Computed values

1. CaCuSn [Imm2, orthorhombic], r2SCAN structure, axes a < c < b: r2SCAN areal ballistic conductance for transport normal to the (111) plane 0.347 ×10¹⁵ S/m²
2. Ni2AuSn4 [R-3m, rhombohedral]: RPBE (remark: not checked against measurements) areal ballistic conductance for transport normal to the (0001) plane 0.451 ×10¹⁵ S/m², areal ballistic conductance for transport normal to the (10-10) plane 0.653 ×10¹⁵ S/m², areal ballistic conductance for transport normal to the (11-20) plane 0.636 ×10¹⁵ S/m², areal ballistic conductance for transport normal to the (10-11) plane 0.654 ×10¹⁵ S/m², average Sharvin conductance per unit area over all plane orientations 0.573 ×10¹⁵ S/m²